Calculated properties

crystal, space group, system, method, remark, result, lab value
Mg4O7Zn3, R-3m, "R-3m ordering, 43% unlike pairs", BLYP, -, formation energy -2.30 eV/atom, -
Nb3Co, P4/mmm, -, RPA@PBEsol, doubtful: it includes the strain energy of another functional's geometry, formation energy -0.02 eV/atom, -
C11H24Cl6In2Te2, P-1, -, r2SCAN+D3(BJ), -, mean electron effective mass 1.71 m_e, -
Cd3Hg5O8, P1, at 8 GPa, HSE12s, -, computed smallest direct gap 1.642 eV, -
Ca2Rh, Fm-3m, -, DFT-PBEsol, -, density of states within about 0.2 eV of the Fermi level 0.789 states/eV per atom; mean Fermi velocity 3.888 10⁵ m/s, -
InS, Pnnm, -3% [100] uniaxial strain, hybrid DFT (HSE06), -, longest distance from In to its first shell of neighbours 2.798 Å; mean transverse strain 0.493 %, -
AlAs2GaIn2P2, Ima2, -, WC, doubtful: it includes the strain energy of another functional's geometry, formation energy -0.30 eV/atom, -
AgCu7, P2/m, -, RPA@r2SCAN, doubtful: it includes the strain energy of another functional's geometry, formation energy 0.04 eV/atom, -
CSe2, P42/mnm, under 6 GPa pressure, optB88-vdW, -, volume 21.6 Å³/atom, -
MgPbP2, I-42d, +2.4% uniaxial strain along [001], DFT-PBEsol, -, mean electron effective mass 0.05 m_e, -
PdPt7, Fm-3m, -, GFN1-xTB (tight binding), without LO-TO splitting, highest zone-center phonon frequency 168 cm-1, -
Ga3Pd2RhSc3, P-62m, -, OFR2, doubtful: it includes the strain energy of another functional's geometry, formation energy -0.87 eV/atom, -
MgPb3SnTe5, R3m, "R3m ordering, 21% unlike pairs", DFT (r2SCAN), -, volume 32.7 Å³/atom, -
S6SeSn7, R-3, -, PET-MAD-S 1.6 (machine-learned potential), -, shear modulus (Hill average) 24.08 GPa; Young's modulus (Hill average) 57.85 GPa; elastic constant C11 68.95 GPa; elastic constant C12 15.28 GPa; elastic constant C13 20.42 GPa; elastic constant C33 44.38 GPa, -
AgLaSe3Sr, C2/m, (010)-plane biaxial strain: +1.5%, PBEsol+D3(BJ), -, computed band gap 0.89 eV, -
Pt3Ni, P4/mmm, -, DFT-PBEsol, -, density of states within about 0.2 eV of the Fermi level 1.490 states/eV per atom; mean Fermi velocity 3.265 10⁵ m/s; spin polarisation near the Fermi level -20.53 %; largest spin moment on one atom 0.784 μB, -
Nb4Ir4Ga2BiSb, I-4, +4.5% shear strain between [110] and [001], hybrid DFT (HSE06), -, computed band gap 1.01 eV, -
AuGe3Pd5, P63/mcm, under 2.5 GPa pressure, hybrid DFT (HSE06), -, computed band gap 0.00 eV, -
N2PbSiV4, P2/m, -, DFT-PBEsol, -, computed band gap 0.00 eV, -
BiCd2O6Sb, R-3, with the lattice vectors of Zn2BiSbO6, WC, -, computed smallest direct gap 2.232 eV, -
PtRhScSn, I-4m2, (110)-plane biaxial strain: +3%, DFT-PBEsol, -, "density of states within about 0.2 eV of the Fermi level 0.455 states/eV per atom; mean Fermi velocity 2.694 10⁵ m/s; energy relative to the unstrained cell 30.62 meV/atom; mean in-plane stress, positive in tension 9.535 GPa", -
Al3K2, I4/mmm, -, evGW0@r2SCAN, -, computed band gap 0.70 eV, -
Al4Ca2PdPt5, Cmmm, -, DFT (r2SCAN), -, volume 17.6 Å³/atom, -
CO2, Pbcn, (100)-plane biaxial strain: -2.25%, HSE06+D3, -, lattice constant a 4.940 Å; lattice constant b 6.274 Å; lattice constant c 5.804 Å; density 1.625 g/cm³; mean distance to the nearest neighbour 1.162 Å; shortest distance from C to its first shell of neighbours 1.162 Å, "unstrained CO2 (cubic, Pa-3): density = 1.56 g/cm³ (194 K)"